DFT results

Compound & Symmetry & Functional & Remark & Enthalpy of mixing ΔH$_{mix}$ from the Cmcm end members Hf$_{3}$N$_{2}$O$_{3}$ and Ge$_{3}$N$_{2}$O$_{3}$ [meV/atom] \\
\hline
Hf2GeN2O3 & Cmc21 & DFT (PBEsol) & doubtful: the cell and its end members may not have kept one structure & 74.88 \\